Calculated properties

Formula, Symmetry, Case, Functional, Remark, Result
HfZrO4, P-4m2, "neutral vacant Hf site, calculated in a cell of 24 atoms", PW91, -, net spin magnetization integrated over the cell 4 μB; largest on-site spin moment 0.725 μB
cubic RbMgF3, -, "neutral vacant Mg site, calculated in a cell of 35 atoms", SCAN, -, net spin magnetization integrated over the cell 2 μB; largest on-site spin moment 0.173 μB
Ga5AlSb6, P3m1, "neutral Sb vacancy (site 1 of 6), 36-atom cell", PBE+D4, doubtful, net spin magnetization integrated over the cell 0.000 μB; largest on-site spin moment 0.000 μB
Ta3VO10, Pm, "N atom occupying an O lattice site (site 6 of 10), doped with 5% nitrogen", PBE, -, net spin magnetization integrated over the cell 1.001 μB; largest on-site spin moment 0.524 μB
GaAlN2, Cm, "neutral vacant Ga site (site 2 of 3), calculated in a cell of 24 atoms", PBE, doubtful, net spin magnetization integrated over the cell 2.968 μB
CdAl2Se4, I41/amd, "In atom occupying a Cd lattice site, substitution level 1/4", PBEsol, doubtful, net spin magnetization integrated over the cell 0.002 μB; largest on-site spin moment 0.000 μB
Ge3SiO8, P2/m, "neutral vacant Ge site (site 2 of 2), calculated in a cell of 48 atoms", PBEsol, "doubtful: the moment doesn't fit the electron count, so bands are partly filled on this k-mesh", net spin magnetization integrated over the cell 3.141 μB; largest on-site spin moment 0.370 μB
SC16 AlAs, -, "neutral vacant As site, calculated in a cell of 32 atoms", PBEsol, doubtful, net spin magnetization integrated over the cell 1 μB
WMoS3Se, P3m1, "Fe atom occupying a Mo lattice site, substitution level 1/4", PBE+D3(BJ), -, net spin magnetization integrated over the cell 2.001 μB; largest on-site spin moment 1.792 μB
Cd2STe, P3m1, "Sb atom occupying a S lattice site, 16.7% Sb-doped, at a (0001) biaxial strain of +3% (ordered structure's axes)", r2SCAN, doubtful, net spin magnetization integrated over the cell 1 μB
ilmenite-type LiAsO3, R-3, "Ge atom occupying an As lattice site, substitution level 1/8", PBEsol, -, net spin magnetization integrated over the cell 0.991 μB; largest on-site spin moment 0.096 μB
K2CdSiSe4, I-4, "Li atom occupying a Cd lattice site, substitution level 1/4", PBE+D3(BJ), doubtful, net spin magnetization integrated over the cell 0.000 μB; largest on-site spin moment 0.000 μB
GaAlO3, R-3, "neutral vacant Al site, calculated in a cell of 40 atoms", LDA, -, net spin magnetization integrated over the cell 3 μB; largest on-site spin moment 0.368 μB
CsI3, Pnma, "Se atom occupying an I lattice site (4-fold site), substitution level 1/24", PBE, -, net spin magnetization integrated over the cell 1 μB; largest on-site spin moment 0.151 μB
HfZrS2Se2, P-3m1, "neutral S vacancy, 24-atom cell", LDA, "doubtful: the moment doesn't fit the electron count, so bands are partly filled on this k-mesh", net spin magnetization integrated over the cell 0.702 μB; largest on-site spin moment 0.169 μB
zinc-blende GaAs, F-43m, "neutral As interstitial, 32-atom cell", PBEsol, doubtful, net spin magnetization integrated over the cell 0.904 μB
Al7P2As5, R3m, "neutral vacant P site (site 1 of 2), calculated in a cell of 56 atoms", PBE, "doubtful: the moment doesn't fit the electron count, so bands are partly filled on this k-mesh", net spin magnetization integrated over the cell 0.778 μB; largest on-site spin moment 0.050 μB
MgZnGe4O10, Amm2, "neutral vacant Ge site (site 2 of 2), calculated in a cell of 48 atoms", r2SCAN+D3(BJ)-ATM, -, net spin magnetization integrated over the cell 2 μB; largest on-site spin moment 0.881 μB
InGaZnO4, R3m, "neutral vacant In site, calculated in a cell of 28 atoms", PBEsol+D3(BJ), -, net spin magnetization integrated over the cell 3 μB; largest on-site spin moment 0.310 μB
ZnO, I4/mmm, "Fe substituting for Zn, under -0.8% of biaxial strain in the (001) plane, 25% Fe", r2SCAN, -, net spin magnetization integrated over the cell 4.029 μB; largest on-site spin moment 3.573 μB
K2PtS2, C2/m, "Fe atom occupying a Pt lattice site, substitution level 1/7", LDA, -, net spin magnetization integrated over the cell 2.001 μB; largest on-site spin moment 1.753 μB
HfZrTi2O8, I-4, "neutral vacant Ti site (site 1 of 2), calculated in a cell of 24 atoms", PBEsol, -, net spin magnetization integrated over the cell 4 μB; largest on-site spin moment 0.652 μB
GeSi2O6, C2, "Al atom occupying a Si lattice site, substitution level 1/8", r2SCAN, -, net spin magnetization integrated over the cell 1 μB; largest on-site spin moment 0.192 μB
CdZn2Se3, P3m1, "neutral Cd vacancy (site 1 of 2), 48-atom cell", vdW-DF-cx, doubtful, net spin magnetization integrated over the cell 0.030 μB
CuPt-ordered InGaP2, R3m, "Pb atom occupying an In lattice site, substitution level 1/7", PBE+D3(BJ), doubtful, net spin magnetization integrated over the cell 0.359 μB; largest on-site spin moment 0.039 μB
B6P, R-3m, "C atom occupying a P lattice site, substitution level 1/4", r2SCAN, "doubtful: the moment doesn't fit the electron count, so bands are partly filled on this k-mesh", net spin magnetization integrated over the cell 0.624 μB; largest on-site spin moment 0.032 μB
cubic AlP, -, "neutral vacant P site, calculated in a cell of 54 atoms", PBE+D3, "doubtful: the moment doesn't fit the electron count, so bands are partly filled on this k-mesh", net spin magnetization integrated over the cell 0.750 μB; largest on-site spin moment 0.035 μB
WMo3Se3Te5, P3m1, "neutral vacant Se site (site 3 of 3), calculated in a cell of 36 atoms", r2SCAN+rVV10, doubtful, net spin magnetization integrated over the cell 0.121 μB; largest on-site spin moment 0.036 μB
Sr4AlTaO8, C2/m, "N atom occupying an O lattice site (next to 1 Ta), doped with 6.25% nitrogen", PBE, -, net spin magnetization integrated over the cell 1 μB
Mg2GeSiN4, I-4, "neutral vacant Si site, calculated in a cell of 40 atoms", PBE, -, net spin magnetization integrated over the cell 4 μB; largest on-site spin moment 0.729 μB
rock-salt BaO, -, "neutral vacant O site, calculated in a cell of 32 atoms", r2SCAN, "doubtful: the moment doesn't fit the electron count, so bands are partly filled on this k-mesh", net spin magnetization integrated over the cell 1.727 μB; largest on-site spin moment 0.031 μB
C40 CrSi2, P6222, "Re substituting for Cr, 1 in 9", PBEsol, "doubtful: the moment doesn't fit the electron count, so bands are partly filled on this k-mesh", net spin magnetization integrated over the cell 0.842 μB; largest on-site spin moment 0.200 μB